DFT results

crystal; space group; system; theory; ΔEf [eV]
In3Ga3Al2Sb8; No. 8; neutral point defect F_i, 48-atom cell, chemical potentials of the pure elements; PBEsol; -2.4